At the PBE level, Al2TaNbN4O2 (P1) (+2% biaxial strain in the (001) plane, other dimensions held) shows a CBM effective mass of 2.79 m₀.
At the WC level, TlNaI2 (P4/mmm) shows a computed lowest direct bandgap of 2.321 eV.
According to SCAN, Fe2Co2PtNi (P4mm) (remark: doubtful: it includes the strain energy of another functional's geometry) has a formation energy from the elements of -0.21 eV atom⁻¹.
At the r2SCAN level, Li3Fe2SnO6 (P-1) shows a largest atomic spin magnetic moment of 3.870 μ_B.
According to PET-OMat-S (machine-learned potential), BaPd2As2 (P4/mmm) (remark: doubtful: it relaxed to a cell whose proportions differ from the given one's by over 8%) has a lowest optical-branch frequency at the BZ center (negative for an imaginary mode) of 77.01 cm⁻¹.
According to PBE+U, SnMnFe3O7 (P63) has a cell volume per atom of 12.1 Å³ per atom.
At the PBEsol level, CaSi6N8 (Imm2) shows a lowest optical-branch frequency at the BZ center (negative for an imaginary mode) of -25.52 cm⁻¹, a mean high-frequency relative permittivity of 4.633 and a long-wavelength refractive index n∞ averaged over polarisation directions of 2.152.
At the HSE06@PBE level, defect chalcopyrite zinc indium telluride (biaxially strained by +1% in the (001) plane, cell otherwise fixed) shows a computed band-gap energy of 1.64 eV. In experiments on unstrained ZnIn2Te4 (I-4), the band gap is 1.4 eV (indirect, photoconductivity).
At the LDA level, Pb4Ge3Sn (Pmm2) shows a cell volume per atom of 32.0 Å³ per atom.
According to PBEsol, Hf4In2BO (P-3m1) has a N(EF) of 0.491 states/eV per atom.
According to PBE+D3(BJ), Mg2ZnO3 (P-3m1) (under biaxial strain of +3% in the (0001) plane) has a cell volume per atom of 10.0 Å³ per atom.
At the rSCAN level, LiPtF6 (R-3) shows a mean density of states in a window of roughly ±0.2 eV centred on EF of 0.937 states/eV per atom.